Simulation summary

Calculations on LiAgB2S4 [I-4] with r²SCAN yield a density of 3.54 g/cm^3, a formation energy with respect to competing phases of 32 meV atom⁻¹ and an atomisation energy per atom of 4.20 eV atom⁻¹.
Calculations on the potassium platinum phosphide K2Pt8P [Amm2] with r²SCAN yield a density of 13.64 g/cm^3, a formation energy with respect to competing phases of 41 meV atom⁻¹, an atomisation energy per atom of 4.89 eV atom⁻¹ and a total DOS at the Fermi energy of 0.58 per eV per atom.
With r²SCAN, we obtain for the Co-Ir-Pd compound Co5Ir2Pd8 [I4/m] a density of 12.37 g/cm^3, a formation energy with respect to competing phases of 41 meV atom⁻¹, an atomisation energy per atom of 4.69 eV atom⁻¹ and a total DOS at the Fermi energy of 0.58 per eV per atom.
With r²SCAN+D4, we obtain for the iridium tantalum fluoride IrTaF9 [P-1] a density of 5.85 g/cm^3 and a formation energy with respect to competing phases of 78 meV atom⁻¹.